Computed values

* CuOSbSe₂Sr (P2₁/m), Li-for-Sr substitution (Li_{Sr}), in the growth that favours it most: r2SCAN with HSE06 band edges formation energy with Fermi level at valence band top (charge 0) 1.08 eV, formation energy with Fermi level at valence band top (charge -1) 1.14 eV
* Ba₂HfO₄ (I4/mmm), K-for-Ba substitution (K_{Ba}), in the growth that favours it most: r2SCAN with HSE06 band edges formation energy with Fermi level at valence band top (charge +1) 0.95 eV, formation energy with Fermi level at valence band top (charge 0) 1.02 eV, formation energy with Fermi level at valence band top (charge -1) 1.83 eV